r2SCAN predicts that PtCrV2N (P4/mmm) has a unscreened plasma energy of free electrons of 4.08 eV, a least unscreened plasma energy over polarisations of 3.98 eV, a lowest plasmon of 11.87 eV, a sunlight absorbed by an opaque piece of 42 %, a daylight through a 10 nm film of 20 % and a width of hyperbolic range of 0.00 eV.

r2SCAN predicts that RhRu3Ti4 (Pmmm) has a bulk modulus of 225 GPa.

r²SCAN+rVV10 predicts that NiSrBaGe (R3m) has a mean Bader charge (Ba) of 0.90 e, a mean Bader charge (Sr) of 0.89 e, a mean Bader charge (Ni) of -0.66 e and a mean Bader charge (Ge) of -1.13 e.

r2SCAN gives Al3Sc9N2 (P-3m1) a bulk modulus of 93 GPa.

r²SCAN+rVV10 gives C14H10N2NiO4S4 (P-1) a mean electron effective mass of 1.30 m_e.

r2SCAN predicts that Ga2Rh4MgSc (P4/mmm) has an electrons per atom (filled shells, Sc 3d) of 1.8, a band centre from the Fermi level (filled shells, Sc 3d) of -2.75 eV, an electrons per atom (filled shells, Rh 4d) of 8.5, a band centre from the Fermi level (filled shells, Rh 4d) of -2.49 eV, an electrons per atom (filled shells, Ga 4s) of 1.2 and a band centre from the Fermi level (filled shells, Ga 4s) of -7.19 eV.

r2SCAN gives Ag2Sc2NpS6 (C2/m) a volume of 22.2 Å³/atom.

r2SCAN predicts that Pb3Sr9N2 (P-3m1) has an electrons outside the atoms per formula unit of 0.42.

r²SCAN + spin-orbit coupling gives Rh7Fe9 (Pm-3m) a spin magnetisation of 2.01 T.

r²SCAN+rVV10 gives In15Bi4Sb (P4/mmm) a formation energy of 0.04 eV/atom.

r2SCAN predicts that Zn2HgRb3F9 (P-3m1) has an electron density of states mass of 0.51 m_e, an effective density of conduction states at 300 K of 9.2e+18 per cm³, a distance to the next conduction band of 3.52 eV, a hole mass of 1.2 m_e, a hole density of states mass of 7.5 m_e and an effective density of valence states at 300 K of 5.2e+20 per cm³.

r2SCAN gives Pt2RhMg (Cmmm) a volume of 14.8 Å³/atom.